DFT results

Si(100)-(2×1), with one OH and one H on each dimer, and every OH on the same side of the row, one impact of a neutral 25 eV Ar atom, incident along the normal, aimed at a point 0.1 Å from the highest Si atom, on a line that passes 0.97 Å from H 2.0 Å above the top and 0.73 Å from O 1.5 Å above the top, slab at 0 K, at the moment of the greatest force on the projectile | r2SCAN molecular dynamics (remark: the total energy wasn't well conserved; one trajectory, not a mean) | projectile's kinetic energy 13.80 eV